Simulation summary

Formula; System; Method; Remark; Lower limit of log10 of the uptake rate on Cu(111) over that on Si3N4 (250 °C); Lower limit of log10 of the uptake rate on Cu(111) over that on Si3N4 (350 °C); Upper limit of log10 of the uptake rate on Cu(111) over that on Si3N4 (250 °C); Upper limit of log10 of the uptake rate on Cu(111) over that on Si3N4 (350 °C)
clean Cu(111) vs. a-Si₃N₄, σ(NH₂) = 4.3 nm⁻², σ(NH) = 4.3 nm⁻²; "initial uptake of tetrakis(tert-butoxo)hafnium after the inhibitor pyridine (100 Pa; a layer with a one-molecule gap in each cell wherever it stays), partial pressure of the precursor: 10 Pa"; transition-state theory on optB88-vdW//r²SCAN+rVV10 (no better than guessing on published processes); "r2SCAN+rVV10 missed its lab check on sticking probabilities; first steps on ideal surfaces, not a film's selectivity; one patch of a glass that a learned potential made; the limits are for a further step that takes 1 s or no time; the slab has a lower form; this approach missed its lab check on selectivity; uptake on Cu(111) is rough"; -3.7; -4.7; -0.7; -0.3